First-principles data

| formula | case | method | remark | result |
|---|---|---|---|---|
| amorphous gallium zinc oxide with an atomic Ga:Zn ratio of 5:1 | Ga atom (bonded to 4 O; 3.85 Å from the defect) at an O vacancy (charge +2; the missing O was bonded to 3 Ga; nearest metals Ga at 1.7 Å, Ga at 2.4 Å, Ga at 2.7 Å, Ga at 2.9 Å and Ga at 3.2 Å) | r2SCAN | not checked against measurements; a learned potential made the glass; without the cell's charged background, about 0.2 eV higher per unit of positive charge; with the core hole its sign may differ | initial-state Ga 1s binding-energy shift (relative to its element's mean in the defect-free film) 0.77 eV; initial-state Ga 1s binding-energy shift (relative to the same atom without the defect) 0.96 eV |
| amorphous indium gallium zinc oxide with an atomic ratio of In:Ga:Zn = 2:3:1 | Ga atom (bonded to 5 O; 3.78 Å from the defect) at interstitial H (charge -1; as H on metal; nearest metals Zn at 1.7 Å, Zn at 2.0 Å, In at 2.4 Å, In at 2.8 Å and Ga at 3.6 Å) | r2SCAN | not checked against measurements; a learned potential made the glass; usually not the lowest form at this charge; includes a lasting rearrangement of the glass; without the cell's charged background, about 0.2 eV higher per unit of positive charge; with the core hole its sign may differ | initial-state Ga 1s binding-energy shift (relative to its element's mean in the defect-free film) 0.10 eV; initial-state Ga 1s binding-energy shift (relative to the same atom without the defect) -0.12 eV |
| amorphous indium gallium oxide with an atomic In:Ga ratio of 1:5 | Ga atom (bonded to 4 O; 3.85 Å from the defect) at an O vacancy (charge +2; the missing O was bonded to 3 Ga; nearest metals Ga at 2.1 Å, Ga at 2.3 Å, Ga at 2.7 Å, Ga at 2.7 Å and Ga at 3.8 Å) | r2SCAN | not checked against measurements; a learned potential made the glass; without the cell's charged background, about 0.2 eV higher per unit of positive charge; with the core hole its sign may differ | initial-state Ga 1s binding-energy shift (relative to its element's mean in the defect-free film) 0.28 eV; initial-state Ga 1s binding-energy shift (relative to the same atom without the defect) 0.50 eV |
| amorphous indium gallium oxide with an atomic In:Ga ratio of 3:1 | Ga atom (bonded to 5 O; 3.72 Å from the defect) at interstitial H (charge +1; as a hydroxyl; nearest metals In at 2.7 Å, In at 2.7 Å, In at 2.8 Å, Ga at 3.1 Å and In at 3.5 Å) | r2SCAN | not checked against measurements; a learned potential made the glass; without the cell's charged background, about 0.2 eV higher per unit of positive charge; with the core hole its sign may differ | initial-state Ga 1s binding-energy shift (relative to its element's mean in the defect-free film) 0.01 eV; initial-state Ga 1s binding-energy shift (relative to the same atom without the defect) 0.03 eV |
| amorphous indium gallium oxide with an atomic In:Ga ratio of 1:2 | Ga atom (bonded to 5 O; 3.78 Å from the defect) at interstitial H (charge -1; as H on metal; nearest metals Ga at 1.6 Å, In at 2.5 Å, Ga at 2.7 Å, Ga at 2.8 Å and In at 3.5 Å) | r2SCAN | not checked against measurements; a learned potential made the glass; usually not the lowest form at this charge; includes a lasting rearrangement of the glass; without the cell's charged background, about 0.2 eV higher per unit of positive charge; with the core hole its sign may differ | initial-state Ga 1s binding-energy shift (relative to its element's mean in the defect-free film) -0.16 eV; initial-state Ga 1s binding-energy shift (relative to the same atom without the defect) 0.08 eV |
| amorphous indium gallium zinc oxide with an atomic ratio of In:Ga:Zn = 1:3:6 | Ga atom (bonded to 4 O; 2.90 Å from the defect) at an O vacancy holding one H (charge -1; as H on metal; the missing O was bonded to 1 In, 1 Ga and 2 Zn; nearest metals Zn at 1.9 Å, Zn at 2.0 Å, Ga at 2.0 Å, In at 2.2 Å and Zn at 2.8 Å) | r2SCAN | not checked against measurements; a learned potential made the glass; it may ionize in a larger cell; metals trap two of the electrons, and in HSE06 such forms are almost never as stable as charge +1; without the cell's charged background, about 0.2 eV higher per unit of positive charge; with the core hole its sign may differ | initial-state Ga 1s binding-energy shift (relative to its element's mean in the defect-free film) 0.26 eV; initial-state Ga 1s binding-energy shift (relative to the same atom without the defect) -0.02 eV |
| amorphous indium gallium oxide with an atomic In:Ga ratio of 2:1 | Ga atom (bonded to 4 O; 3.52 Å from the defect) at interstitial H (charge -1; as a hydroxyl; nearest metals Ga at 2.4 Å, In at 2.5 Å, In at 2.7 Å, In at 2.9 Å and In at 3.0 Å) | r2SCAN | not checked against measurements; a learned potential made the glass; the structure isn't a minimum in HSE06; it may ionize in a larger cell; metals trap two of the electrons, and in HSE06 such forms are almost never as stable as charge +1; without the cell's charged background, about 0.2 eV higher per unit of positive charge; with the core hole its sign may differ | initial-state Ga 1s binding-energy shift (relative to its element's mean in the defect-free film) -0.23 eV; initial-state Ga 1s binding-energy shift (relative to the same atom without the defect) -0.25 eV |
| amorphous indium gallium zinc oxide with an atomic ratio of In:Ga:Zn = 2:1:2 | Ga atom (neighbours O at 1.80, 1.83, 1.86 and 1.89 Å; nearest metal Zn at 3.06 Å), quenched, defect-free, sample ID 7 | r2SCAN | not checked against measurements; a learned potential made the glass | initial-state Ga 1s binding-energy shift (relative to its element's mean in the defect-free film) 0.09 eV |